Compound & System & Method & Result \\
\hline
the first transition state in the aqueous cleavage of the Ga-As bond of Ga(OH)2(H2O)-AsH2 (a cluster model of GaAs) by acetic acid & 3 further explicit waters, etchant at 1 mol/L, a path on which the metal first binds the new group; at this point: Ga-O forms and H transfer & ωB97M-V/SMD//B3LYP-D4 & Wiberg index of the scissile Ga–As bond to the leaving group 0.96; central Ga atomic charge (IAO) 1.02 e; IAO atomic charge on the departing As atom -0.14 e; Ga-O Wiberg bond order (forming bond) 0.26 \\
1st intermediate of aq. Ga-As cleavage by HF (Ga(OH)$_2$(H$_2$O)-AsH$_2$, cluster model for GaAs) & 6 further explicit waters, etchant at 1 mol/L, a path on which the metal first binds the new group; at this point: with the bond whole and a new group other than water on the metal & ωB97M-V/SMD//B3LYP-D4 & Wiberg index of the scissile Ga–As bond to the leaving group 0.98; central Ga atomic charge (IAO) 1.10 e; IAO atomic charge on the departing As atom -0.11 e; Wiberg bond index of the newly formed Ga–F bond 0.52 \\